Simulation summary

We ran HSE06 on r²SCAN geometries on a Zn atom (bonded to 5 O; 3.39 Å from the defect) at interstitial H (charge -1; as H on metal; nearest metals In at 1.8 Å, In at 2.8 Å, Ga at 3.0 Å, Zn at 3.2 Å and In at 3.3 Å) in low-density a-InGaZnO4 (ρ = 5.24 g/cm³) (remark: such values missed their lab check; a learned potential made the glass; usually not the lowest form at this charge; includes a lasting rearrangement of the glass; the sign means little, as η is near 1) and found that its quadrupole coupling C_Q of ⁶⁷Zn is -6.7 MHz.
We ran PBEsol on r²SCAN geometries on substitutional Ti on the Si site at the (4,2) single Shockley stacking fault on the (0001) plane in silicon carbide (SiC) (P63mc) (6H polytype, Zhdanov notation read towards the Si face, charge state 0) (remark: not checked against measurements) and found that its segregation energy (on the site nearest the fault plane, negative if bound) is 0.054 eV and its segregation energy (on the lowest site near the fault, negative if bound) is -0.006 eV.